| Formula | Space group | Functional | Remark | Hole mass (harmonic mean over directions) [m_e] |
|---|---|---|---|---|
| Rb2MoF4Br2 | I4/mmm | DFT-r2SCAN | doubtful | 2.541 |
| TaNb3Ni4Ga4 | P-43m | rSCAN | doubtful: the gap is so narrow that the bands may be inverted | 0.186 |